DFT results

Within DFT-LDA, Ag2CdSiSe4 (space group I-42m) (+1% uniaxial strain along [001]) (remark: without LO-TO splitting) is found to have a highest zone-center phonon of 414 cm-1.
Within r2SCAN meta-GGA, cubic Co8SiGe3 (space group #221) is found to have a density of states within about 0.4 eV of the Fermi level of 1.131 states/eV per atom.
Ag2Te2Se (space group C2/m) (+2.4% shear strain between [100] and [010]) was studied in GGA-PBEsol (remark: without LO-TO splitting), where its highest zone-center phonon equals 168 cm-1.
Ag2CdGeSe2Te2 (space group C2) (-0.5% uniaxial strain along [010]) was studied in r2SCAN meta-GGA, where its energy relative to the unstrained cell equals 0.055 meV/atom and its uniaxial stress, positive in tension equals -0.120 GPa.